Sc3Ir2Si4 [C2/m, no. 12] was studied in r2SCAN meta-GGA, where its V/N equals 16.5 Å3/atom.

Within r2SCAN+rVV10, Cs3GaS3 [C2/m, no. 12] is found to have a CBM effective mass of 0.37 mₑ.

MnFe6Ga [P-6m2] was studied in r2SCAN meta-GGA, where its g(EF) equals 0.67 per eV per atom.

Within r2SCAN meta-GGA, V5Rh4Pd [P4/mmm] is found to have a product of resistivity and electron mean free path along the least favourable axis of 12.0 ×10⁻¹⁶ Ω m².